Calculated properties

Crystal	Symmetry	Case	Theory	Remark	Result
a-Al2O3 between two TiN(001) contacts (5.2 extra O/nm²)	-	N atom (bonded to 5 Ti at 2.04 to 2.17 Å; 4.0 Å from the defect's centre; in the electrode's outer plane) at La on Al's site (3.6 Å into the amorphous Al2O3 from the electrode's outer plane) in a stack	PBEsol ΔSCF on r2SCAN geometries	atoms' shifts narrowly missed their lab check; one small model of the interface; the stack has a lower, rebuilt form; includes a wider rearrangement of the stack; atoms move off their sites	defect-induced shift in the N 1s binding energy of the same atom -0.13 eV; N 1s core-level shift in the initial-state approximation, with respect to the same atom in the absence of the defect -0.10 eV; final-state relaxation contribution to the N 1s BE shift vs. the same atom with no defect -0.03 eV
wurtzite AlN	-	N_i–B_Al complex, charge -1, atom: N with 1 B at 1.47 Å, 1 N at 1.49 Å and 3 Al at 1.97 to 2.16 Å, part of the defect	HSE06 ΔSCF on r2SCAN geometries	such values missed their lab check	N 1s core-electron binding energy shift (ΔCEBE) relative to the pristine lattice -0.20 eV
rutile SnO2	P42/mnm	V_O–N_O complex, charge +1, atom: N with 3 Sn at 1.99 to 2.10 Å, part of the defect	r2SCAN ΔSCF	such values missed their lab check	ΔE_B(N 1s) relative to N_O (q = -1) 1.53 eV; initial-state contribution to the N 1s core-level shift relative to substitutional N on the O site in charge state -1 1.62 eV; final-state contribution to the N 1s core-level shift relative to N on the O site in charge state -1 -0.09 eV
clean TiN(100)	-	N atom (bonded to 2 H and C, and to Ti of the surface) of intact adsorbed BuNH2, areal coverage of 0.86 per square nanometer	RPBE ΔSCF on r2SCAN+rVV10 geometries	not checked against measurements; the hole is probably overscreened in this small cell	core-level N 1s binding-energy shift (relative to N bonded to 2 H and C in gaseous BuNH2, after adding the adsorbate-free surface's work function) -1.37 eV
bare (-111) surface of monoclinic HfO2	-	N atom (in C4H12NSi; bonded to H, C and Si, and to Hf of the surface) of reacted SiH2(NHtBu)2 (split into C4H12NSi (on Hf and O) and C4H10N (on Hf)), areal coverage of 0.76 per square nanometer	HSE06 ΔSCF on r2SCAN+rVV10 geometries	not checked against measurements; other products may be lower	core-level N 1s binding-energy shift (relative to N bonded to H, C and Si in gaseous SiH2(NHtBu)2) 1.08 eV
pristine palladium (111) substrate	-	N atom (in C2H6N; bonded to 2 C, and to 2 Pd of the surface) of the adsorbed product of the step SiMe3(NMe2) → SiMe3* + NMe2*, areal coverage of 0.95 per square nanometer	RPBE ΔSCF on r2SCAN+rVV10 geometries	not checked against measurements; the product may have lower forms	N 1s core-electron binding energy shift (ΔCEBE) from N with 2 C and one Si as bonded neighbours in an isolated DMATMS molecule, adsorbate-free work function added -0.61 eV
Si3N4 on polar-face Al0.25Ga0.75N	-	N atom (bonded to 3 Si at 1.61 to 1.73 Å; 3.4 Å from the defect's centre; 5.6 Å into the amorphous Si3N4 from the interface at the N face (000-1) of Al0.25Ga0.75N) at an N vacancy (charge 0; spin moment 1 μB; 3.4 Å into the amorphous Si3N4 from the interface at the metal face (0001) of Al0.25Ga0.75N) in a stack	HSE06 ΔSCF	atoms' shifts narrowly missed their lab check; one small model of the interface; the mean of any spin-split line	defect-induced shift in the N 1s binding energy of the same atom -0.58 eV
β-Si3N4(0001) surface with 6.0 NH2 and 6.0 NH groups per nm²	-	N atom (in AlClH2N; bonded to 2 H and Al; accepting an H bond from N, donating an H bond to N) of the adsorbed product of the step N-AlMeCl* + NH3 → N-AlCl(NH2)* + CH4 (earlier: AlMe2Cl monomer binds at N-H and loses Me as CH4), areal coverage of 0.67 per square nanometer	HSE06 ΔSCF on r2SCAN+rVV10 geometries	not checked against measurements; the product may have lower forms	N 1s binding energy shift relative to N bonded to 3 H in gas-phase NH3 -4.56 eV
hydroxylated α-cristobalite SiO2(101) (single silanols, 4.9 OH/nm²)	-	N atom (in a molecule with no bond to the surface; bonded to C and N; accepting an H bond from O) of intact adsorbed 1,2,4-triazole, areal coverage of 0.61 per square nanometer	PBEsol ΔSCF on r2SCAN+rVV10 geometries	not checked against measurements	core-level N 1s binding-energy shift (relative to N bonded to C and N in gaseous triazole) 0.33 eV
(2×2)-O_hcp/Ru(0001) at θ_O = 0.25	-	N atom (in FN; bonded to F, and to 3 Ru of the surface) of reacted NF3 (split into FN (on Ru) and 2 × F (on Ru)), areal coverage of 0.99 per square nanometer	PBEsol ΔSCF on r2SCAN+rVV10 geometries	not checked against measurements; other products may be lower	N 1s binding energy shift relative to N bonded to 3 F in gas-phase NF3, with the work function of the adsorbate-free surface added -9.53 eV
hydroxylated anatase TiO2(001) surface (4.7 terminal OH/nm²)	-	N atom (in C6H6N; bonded to H and C, and to Ti of the surface) of the adsorbed product of the step OH* + aniline → NHPh* + H2O, areal coverage of 0.78 per square nanometer	HSE06 ΔSCF on r2SCAN+rVV10 geometries	not checked against measurements; the real surface's full reconstruction is left out; the product may have lower forms	N 1s binding energy shift relative to N bonded to 2 H and C in gas-phase aniline -2.24 eV
fluorine-passivated Si(100)-2×1 surface with a single F on every dimer atom	-	N atom (bonded to 2 C, and to Si of the surface) of intact adsorbed pyridine, areal coverage of 0.85 per square nanometer	HSE06 ΔSCF on r2SCAN+rVV10 geometries	not checked against measurements; at best metastable, as a reacted form is lower; less sure, as electrons probably drifted into a level that the hole pulls down	core-level N 1s binding-energy shift (relative to N bonded to 2 C in gaseous pyridine) 2.20 eV
NH2/H-terminated GaN(10-10) (one NH2 on each top-layer Ga, one H on each top-layer N)	-	N atom (in C6H6N; bonded to H and C, and to Ga of the surface; accepting an H bond from N, donating an H bond to N) of the adsorbed product of the step NH2* + aniline → NHPh* + NH3, areal coverage of 1.01 per square nanometer	PBEsol ΔSCF on r2SCAN+rVV10 geometries	not checked against measurements; the product may have lower forms	N 1s binding energy shift relative to N bonded to 2 H and C in gas-phase aniline -3.26 eV
amorphous Al2O3 with 7.2 OH per nm²	-	N atom (bonded to 3 C; one of 2 alike) of intact adsorbed 1,3-dimethylimidazol-2-ylidene, coverage 0.90 per nm²	PBEsol ΔSCF on r2SCAN+rVV10 geometries	not checked against measurements; one small patch, and a learned potential made the glass; the surface is metastable, as it has a lower form	core-level N 1s binding-energy shift (relative to N bonded to 3 C in gaseous IMe) 0.79 eV
bare Ge(100) p(2×2) surface with tilted dimers	-	N atom (bonded to 2 C, and to Ge of the surface) of intact adsorbed pyridine, areal coverage of 0.78 per square nanometer	HSE06 ΔSCF on r2SCAN+rVV10 geometries	not checked against measurements; less sure, as electrons probably drifted into a level that the hole pulls down	core-level N 1s binding-energy shift (relative to N bonded to 2 C in gaseous pyridine) 0.53 eV
SiO2 on polar-face Al0.25Ga0.75N	-	N atom (bonded to 1 Si at 1.82 Å and 3 Ga at 1.94 to 1.95 Å; 0.7 Å into the Al0.25Ga0.75N from the interface at the N face (000-1) of Al0.25Ga0.75N) in a stack	r2SCAN ΔSCF on HSE06 geometries	atoms' shifts narrowly missed their lab check; one small model of the interface	N 1s core-level shift with respect to the mean binding energy in the Al0.25Ga0.75N interior 0.37 eV
HfO2 on GaN(0001)	-	N atom (bonded to 4 Ga at 1.92 to 1.96 Å; 1.6 Å into the GaN from the interface at the Ga face (0001) of GaN) in a stack	HSE06 ΔSCF	atoms' shifts narrowly missed their lab check; one small model of the interface	N 1s core-level shift with respect to the mean binding energy in the GaN interior 0.09 eV
Si2N2O	Cmc21	Sb on Si's site, charge +1, atom: N with 2 Si at 1.73 to 1.74 Å and 1 Sb at 1.92 Å, 1.9 Å from the defect	PBEsol ΔSCF on r2SCAN geometries	such values missed their lab check	N 1s core-electron binding energy shift (ΔCEBE) relative to the pristine lattice 1.19 eV
Si3N4 on polar-face GaN	-	N atom (bonded to 3 Si at 1.68 to 1.71 Å; 3.6 Å into the amorphous Si3N4 from the interface at the N face (000-1) of GaN) in a stack	r2SCAN ΔSCF on HSE06 geometries	atoms' shifts narrowly missed their lab check; one small model of the interface; includes this model's interface dipole	N 1s core-level shift with respect to the mean binding energy in the GaN interior -0.18 eV
bare Cu(111)	-	N atom (bonded to 2 C, and to Cu of the surface) of intact adsorbed pyridine, coverage 1.14 per nm²	RPBE ΔSCF on r2SCAN+rVV10 geometries	not checked against measurements	core-level N 1s binding-energy shift (relative to N bonded to 2 C in gaseous pyridine, after adding the adsorbate-free surface's work function) -0.77 eV
bare C54-TiSi2(001)	-	N atom (bonded to 2 C and Hf) of intact adsorbed HfCp(NMe2)3, coverage 0.64 per nm²	r2SCAN ΔSCF on r2SCAN+rVV10 geometries	not checked against measurements; the thin slab distorts; the surface is metastable, as it has a lower form; partly dissociated, with a bond stretched by over 18%; the hole is probably overscreened in this small cell; a charge-transfer final state, so the main line may lie higher	work-function-corrected N 1s BE shift (adsorbate-free surface Φ added) relative to N coordinated to 2 C and one Hf in tris(dimethylamino)cyclopentadienylhafnium vapor -1.10 eV; final-state (screening) part of the N 1s shift (relative to N bonded to 2 C and Hf in gaseous HfCp(NMe2)3, after adding the adsorbate-free surface's work function) -1.75 eV
SiO2 on polar-face GaN	-	N atom (bonded to 4 Ga at 1.92 to 1.99 Å; 2.4 Å from the defect's centre; 6.0 Å into the GaN from the interface at the N face (000-1) of GaN) at interstitial H (charge -1; 4.6 Å into the GaN from the interface at the N face (000-1) of GaN) in a stack	PBEsol ΔSCF on HSE06 geometries	atoms' shifts narrowly missed their lab check; one small model of the interface	N 1s CLS vs. the mean BE in the defect-free GaN interior -0.50 eV; initial-state (IS) core-level shift ΔE_IS of N 1s, with the mean binding energy inside the defect-free GaN taken as zero -0.45 eV; core-hole screening term in the nitrogen 1s photoemission shift from the mean line inside the GaN before the defect is introduced -0.05 eV
pseudomorphic Al0.5Ga0.5N/GaN(0001)	-	N atom (bonded to 1 Al at 1.90 Å and 3 Ga at 1.95 Å; 0.9 Å into the GaN from the interface at the N face (000-1) of GaN) in a stack	HSE06 ΔSCF	atoms' shifts narrowly missed their lab check; one small model of the interface; the alloy is an ordered stand-in	N 1s core-level shift with respect to the mean binding energy in the GaN interior -0.18 eV
TiN(001)/m-ZrO2(010)/TiN(001) stack with 5.5 extra O atoms per nm²	-	N atom (bonded to 1 N at 1.35 Å and 3 Ti at 2.01 to 2.06 Å; 2.7 Å from the defect's centre; in the electrode's outer plane) at interstitial O (2.4 Å into the electrode from the electrode's outer plane) in a stack	LAK ΔSCF on r2SCAN geometries	atoms' shifts narrowly missed their lab check; one small model of the interface; includes a wider rearrangement of the stack; atoms move off their sites	defect-induced shift in the N 1s binding energy of the same atom 0.51 eV
HfO2 (amorphous) contacted on both sides by TiN(001)	-	N atom (bonded to 6 Ti at 2.09 to 2.15 Å; 3.0 Å from the defect's centre; 2.1 Å into the electrode from the electrode's outer plane) at an N vacancy (4.2 Å into the electrode from the electrode's outer plane) in a stack	r2SCAN ΔSCF	atoms' shifts narrowly missed their lab check; one small model of the interface; the stack has a lower, rebuilt form	defect-induced shift in the N 1s binding energy of the same atom 0.06 eV
pristine molybdenum (110) substrate	-	N atom (in C2H6N; bonded to 2 C, and to 2 Mo of the surface; one of 2 alike) of reacted Sn(NMe2)4 (split into C4H12N2Sn (on Mo) and 2 × C2H6N (on Mo)), areal coverage of 0.89 per square nanometer	r2SCAN ΔSCF on r2SCAN+rVV10 geometries	not checked against measurements; other products may be lower	Fermi-referenced nitrogen 1s binding energy plus the adsorbate-free surface's work function, minus the 1s binding energy of nitrogen bonded to 2 C and Sn in gaseous Sn(NMe2)4 -0.35 eV; N 1s initial-state CLS (vs. N bonded to 2 C and Sn in gas-phase TDMASn, adsorbate-free surface work function added) 1.99 eV; final-state (screening) part of the N 1s shift (relative to N bonded to 2 C and Sn in gaseous Sn(NMe2)4, after adding the adsorbate-free surface's work function) -2.34 eV
Ga1 In1 O4 Zn1	P2/m	N_O–Ga_Zn complex, Ga and Zn ordered in rows, charge 0, on the O site with 2 Ga at 1.89 to 1.90 Å and 2 Zn at 1.99 to 2.34 Å, atom: N with 3 Ga at 1.89 to 2.00 Å and 1 Zn at 1.96 Å, part of the defect	PBEsol ΔSCF on r2SCAN geometries	such values missed their lab check	ΔE_B(N 1s) relative to N_O (q = -1) 0.87 eV